Computed values

crystal	space group	case	functional	formation energy of a close antisite pair [eV]
cubic Y6Zn23P	Fm-3m	Y_Zn–Zn_Y double antisite, charge: 0	r²SCAN	2.80
orthorhombic Ca6Ir2Ag	Immm	Ag_Ir–Ir_Ag double antisite, charge: 0	r²SCAN	0.41
monoclinic barium iridium trioxide	C2/c	Ba_Ir–Ir_Ba double antisite, charge: 0	r²SCAN	5.30
orthorhombic LaGaO3	Pnma	Ga and La on each other's sites, charge: 0	r²SCAN	5.13
AgCu2TeO6	C2/c	Ag and Cu on each other's sites, charge: 0	r²SCAN	0.34
3R-AgRhO2	-	Ag_Rh–Rh_Ag double antisite, charge: 0	r²SCAN	3.46
ZnCN2	I-42d	C and N on each other's sites, charge: 0	r²SCAN	2.44
monoclinic LiErO2	-	Er_Li–Li_Er double antisite, charge: 0	r²SCAN	1.96